Calculations on Li2MgTiO4 in P4/nmm with hybrid DFT (HSE06) yield a theoretical minimum direct energy gap of 3.82 eV.
With r2SCAN+rVV10, we obtain for cubic VNiCs2Cl6 in No. 225 a theoretical minimum direct energy gap of 1.71 eV.
Calculations on NaV2F6 in P4/nbm with r2SCAN+U yield a V/N of 13.3 Å³ per atom.
With DFT (r2SCAN), we obtain for tetragonal SrBa3I8 in No. 139 a ρ_calc of 4.47 g/cm^3, an energy relative to competing phases of 24 meV atom⁻¹ and a crystal binding energy relative to isolated atoms of 3.53 eV/atom.